According to GGA-PBEsol, Ca1 Sn1 Zn1 [P6_3mc] has a phonon-limited resistivity at 300 K along the best direction of 21.82 μΩ cm, a ratio of the highest to the lowest resistivity by direction of 2.21, a phonon-limited resistivity at 77 K by Ziman's formula of 4.73 μΩ cm, a rise of the phonon-limited resistivity with temperature at 300 K of 0.354 % per K, a Drude lifetime of the electrons at 300 K of 37.5 fs and a plasma energy in PBEsol of 2.21 eV.
At the GGA-PBEsol level, Bi3 La2 Sc1 Te2 [I4/mmm] shows a phonon-limited resistivity at 300 K along the best direction of 11.39 μΩ cm, a ratio of the highest to the lowest resistivity by direction of 7.11, a phonon-limited resistivity at 77 K by Ziman's formula of 3.24 μΩ cm, a rise of the phonon-limited resistivity with temperature at 300 K of 0.35 % per K, a Drude lifetime of the electrons at 300 K of 15.5 fs and a plasma energy in PBEsol of 4.45 eV.
At the r²SCAN level, Ba1 Cu2 [P6/mmm] shows a phonon-limited resistivity at 300 K along the best direction of 15.41 μΩ cm, a ratio of the highest to the lowest resistivity by direction of 1.38, a phonon-limited resistivity at 77 K by Ziman's formula in r2SCAN of 3.47 μΩ cm, a rise of the phonon-limited resistivity with temperature at 300 K in r2SCAN of 0.345 % per K, a Drude lifetime of the electrons at 300 K in r2SCAN of 16.9 fs and a plasma energy in r2SCAN of 4.13 eV.
According to GGA-PBEsol, Pt2Be [I4/mmm] has a phonon-limited resistivity at 300 K along the best direction of 3.86 μΩ cm, a ratio of the highest to the lowest resistivity by direction of 2.19, a phonon-limited resistivity at 77 K by Ziman's formula of 0.81 μΩ cm, a rise of the phonon-limited resistivity with temperature at 300 K of 0.366 % per K, a Drude lifetime of the electrons at 300 K of 18.0 fs and a plasma energy in PBEsol of 7.61 eV.
According to GGA-PBEsol, Mo2 Re1 Ta5 [P4mm] has a phonon-limited resistivity at 300 K along the best direction of 6.78 μΩ cm, a ratio of the highest to the lowest resistivity by direction of 2.23 and a resistivity at 300 K of a square wire 8 nm wide of 15.0 μΩ cm.
At the GGA-PBEsol level, Si1 V1 Zr1 [P4/nmm] shows a phonon-limited resistivity at 300 K along the best direction of 17.13 μΩ cm, a ratio of the highest to the lowest resistivity by direction of 1.84, a phonon-limited resistivity at 77 K by Ziman's formula of 1.98 μΩ cm, a rise of the phonon-limited resistivity with temperature at 300 K of 0.40 % per K, a Drude lifetime of the electrons at 300 K of 18.5 fs and a plasma energy in PBEsol of 3.62 eV.
According to r²SCAN, Ba1 Ga1 Pb2 Zn1 [I4mm] has a phonon-limited resistivity at 300 K along the best direction of 10.64 μΩ cm, a ratio of the highest to the lowest resistivity by direction of 9.09, a phonon-limited resistivity at 77 K by Ziman's formula in r2SCAN of 3.31 μΩ cm, a rise of the phonon-limited resistivity with temperature at 300 K in r2SCAN of 0.342 % per K, a Drude lifetime of the electrons at 300 K in r2SCAN of 10.8 fs and a plasma energy in r2SCAN of 5.47 eV.
At the GGA-PBEsol level, Fe1 Ru2 Sn1 [Fm-3m] shows a phonon-limited resistivity at 300 K along the best direction of 14.86 μΩ cm, a mean spin polarisation of a current that phonons alone scatter of 38 %, a size of the mean spin polarisation of a current that phonons alone scatter of 38 % and a largest spin polarisation along any direction of a current that phonons alone scatter of 38 %.
At the GGA-PBEsol level, In1 Li2 Pd1 [F-43m] shows a phonon-limited resistivity at 300 K along the best direction of 8.23 μΩ cm, a ratio of the highest to the lowest resistivity by direction of 1.00, a phonon-limited resistivity at 77 K by Ziman's formula of 1.46 μΩ cm, a rise of the phonon-limited resistivity with temperature at 300 K of 0.366 % per K, a Drude lifetime of the electrons at 300 K of 11.4 fs and a plasma energy in PBEsol of 7.22 eV.
At the GGA-PBEsol level, Os1 Sc1 Tc1 W1 [F-43m] shows a phonon-limited resistivity at 300 K along the best direction of 8.45 μΩ cm, a ratio of the highest to the lowest resistivity by direction of 1.00, a phonon-limited resistivity at 77 K by Ziman's formula of 1.07 μΩ cm, a rise of the phonon-limited resistivity with temperature at 300 K of 0.375 % per K, a Drude lifetime of the electrons at 300 K of 46.8 fs and a plasma energy in PBEsol of 3.52 eV.
According to GGA-PBEsol, rock-salt YBi [Fm-3m] has a phonon-limited resistivity at 300 K along the best direction of 20.35 μΩ cm and a ratio of the highest to the lowest resistivity by direction of 1.00.
According to GGA-PBEsol, ThSbTe [P4/nmm] has a phonon-limited resistivity at 300 K along the best direction of 14.76 μΩ cm, a ratio of the highest to the lowest resistivity by direction of 13.49, a phonon-limited resistivity at 77 K by Ziman's formula of 4.23 μΩ cm, a rise of the phonon-limited resistivity with temperature at 300 K of 0.35 % per K, a Drude lifetime of the electrons at 300 K of 12.9 fs and a plasma energy in PBEsol of 4.22 eV.